DFT results

Task: estimate the one-shot HSE06 on r²SCAN+rVV10 orbitals and geometries result for a free-standing (110) film of 6 cation layers cut from tetragonal (P42/nmc) Hf0.5Zr0.5O2 (indexed on a 3.6 × 3.6 × 5.2 Å cell, Hf and Zr in alternate planes, 1×2 cell, bare, held to its symmetry) (remark: not checked against measurements; keeps its phase only while its symmetry is held).
Answer: surface energy (mean of both faces) 1.69 J/m² and energy relative to the bulk monoclinic (P21/c) phase 587.6 meV per cation

Task: estimate the r²SCAN on r²SCAN+rVV10 geometries result for a free-standing (100) slab of tetragonal (P42/nmc) HfO₂ with 8 cation layers (indexed on a 3.6 × 3.6 × 5.2 Å cell, with 3 × (O replaced by 2 F) on each face per 37 Å² cell) (remark: not checked against measurements; it may have no barrier to the lower form; only metastable).
Answer: surface energy (mean of both faces, relative to the crystal and free HF and H2O at 0 K) -0.95 J/m², energy relative to the bulk monoclinic (P21/c) phase and free HF and H2O at 0 K -124.0 meV per cation and magnitude of the difference between its faces' vacuum levels 0.18 eV

Task: estimate the one-shot HSE06 on r²SCAN+rVV10 orbitals and geometries result for a free-standing (101) film of 8 cation layers cut from polar orthorhombic (Pca21) ZrO2 (polar axis c, with 1 × (O replaced by N on the positive face and O replaced by F on the negative face) per 37 Å² cell) (remark: not checked against measurements).
Answer: surface energy (mean of both faces, relative to the crystal and free HF and NH3 and H2O at 0 K) 1.66 J/m², energy relative to the bulk monoclinic (P21/c) phase and free HF and NH3 and H2O at 0 K 541.7 meV per cation, energy of the crystal that it was cut from relative to the bulk monoclinic (P21/c) phase 62.4 meV per cation, energy change from the bare film (per pair of charges put on the faces, taking up HF and NH3 and giving off H2O, negative if favorable) -0.570 eV and change in ionisation energy from the bare film (from the bulk band edge, mean of both faces) 0.16 eV